Compound	Symmetry	System	Functional	Remark	Result
reaction chd* → cyclo[CH2CHCHCHCHCH]* + H* on Mo(110) precovered with 3.6 PF3 per nm²	-	1.12 nm² cell, chd: 1,3-cyclohexadiene	harmonic transition-state theory on r2SCAN+rVV10//rev-vdW-DF2	the same calculation in rev-vdW-DF2 missed its lab check on clean surfaces' barriers; any barrier to entering the layer is left out; may be too fast, as any rise to the separated fragments isn't counted	log10(s_r) at 300 °C, with s_r the reactive sticking coefficient without blocking by the layer 0.0
RhSi	Pnma	Co migration by the vacancy mechanism, on Rh's site, paired with a vacancy of Rh, axes b < a < c	RPBE on r2SCAN geometries	not checked against measurements; an upper bound; activation energies built on it missed their lab check	migration energy along [010] 2.67 eV; upper bound on the migration barrier within the (001) plane 2.69 eV; E_m (3D), upper bound 2.91 eV; energy of the highest solute–vacancy exchange transition state above the lowest-energy solute–vacancy pair 2.67 eV
a-InGaZnO (In:Ga:Zn = 5:1:6)	-	O atom (neighbours Zn at 1.96 Å (which has 4 O), Zn at 1.98 Å (4 O), Zn at 2.03 Å (4 O), In at 2.20 Å (5 O); 2.44 Å from the defect) at an O vacancy (charge 0; the missing O was bonded to 2 In and 2 Zn; nearest metals In at 1.6 Å, In at 1.9 Å, Zn at 2.3 Å, Zn at 2.7 Å and Zn at 2.9 Å), 1 eV smearing, energy calibration from the experimental ZnO peak position	r2SCAN with a full core hole	not checked against measurements; a learned potential made the glass	O K-edge peak absorption cross section (single peak) 1.32 Mb
amorphous In-Ga-Zn oxide (In:Ga:Zn = 2:3:1)	-	O atom (bonded to 2 In and 1 Ga; 3.95 Å from the defect) at an O vacancy (charge +2; the missing O was bonded to 1 In and 2 Ga; nearest metals Ga at 1.9 Å, In at 2.0 Å, Ga at 2.2 Å, In at 2.9 Å and Ga at 3.6 Å)	LAK on r2SCAN geometries	such values missed their lab check; a learned potential made the glass; includes a lasting rearrangement of the glass	C_Q(¹⁷O) 2.88 MHz
cubic yttrium sesquioxide	-	V_{O}-Al_{Y} associate, charge -1, spin 1/2, on the Y site with 6 O at a mean 2.28 Å, about C1 symmetry, nucleus: Al with 2 O at 1.80 to 1.81 Å, part of the defect, 3.31 Å from the atom with the most spin	HSE	-	²⁷Al C_Q 20.7 MHz; asymmetry of the EFG tensor 0.43; net spin within the atom's Voronoi cell 0.108 electrons; local s-channel spin population (PAW-sphere projection) -0.012 electrons; p-orbital spin population in the atom's PAW sphere 0.015 electrons; d-orbital spin population in the atom's PAW sphere 0.007 electrons
gaseous Hf(NiPr2)(OMe)3	-	name: (diisopropylamido)trimethoxohafnium	binary-encounter-Bethe (BEB) theory on Hartree-Fock orbitals with an ωB97M-V threshold	not checked against measurements	total electron ionization cross section at 50 eV 31.8 Å²; total electron ionization cross section at 70 eV 34.4 Å²; total electron ionization cross section at 100 eV 34.1 Å²; total electron ionization cross section at 200 eV 27.7 Å²; total electron ionization cross section at 500 eV 16.5 Å²; total electron ionization cross section at 1000 eV 10.1 Å²
reactant complex of the gas-phase protolysis Cu(dmap)2 + CH3CH(CH3)OH → Cu(CH3CH(CH3)O)(dmap) + Hdmap	-	doublet; Hdmap: 1-dimethylamino-2-propanol, dmap: 1-dimethylamino-2-propoxide	r2SCAN-D4//ωB97X-D3(BJ)	not checked against measurements	enthalpy relative to the separated reactants at 298 K -51.1 kJ mol⁻¹
gaseous AlF3(NCMe)	-	name: (acetonitrile)trifluoroaluminium	binary-encounter-Bethe (BEB) theory on Hartree-Fock orbitals with an ωB97M-V threshold	this method missed its lab check; its ionization threshold is unsure	maximum total electron ionization cross section σ_max 10.1 Å²
F-for-O substitution at the (100) 180° domain wall of tetragonal BaTiO3	-	under SrTiO3 epitaxial constraint on a and b, charge state +1, defect at (0.5, 0.5, 0) in paraelectric-cell coordinates, wall area per defect 65 Å², wall advancing as a flat plane	r2SCAN on r2SCAN+rVV10 geometries	not checked against measurements	E_b of the pristine domain wall (same wall area) 0.337 eV
TiN	Fm-3m	adsorbed atomic H on the (100) surface, unreconstructed, with the step along [010], on the vicinal (501) surface with terraces 10.5 Å wide, one H per 8.4 Å of step, with H in the terrace's middle, bonded to 1 Ti of the terrace	GGA-PBEsol	-	height relative to the unrelaxed terrace 1.82 Å; d_min(H-Ti) 1.77 Å
Hf (hafnium metal)	P6_3/mmc, hexagonal	(0001) intrinsic stacking fault of type I2 with an H interstitial	RPBE on r2SCAN geometries	not checked against measurements	defect–fault interaction energy at the energetically preferred fault site, negative if attractive -0.307 eV
gaseous TaH2(CH3)Cl2	-	-	ωB97X-D3(BJ)	-	magnitude of the dipole moment 1.86 D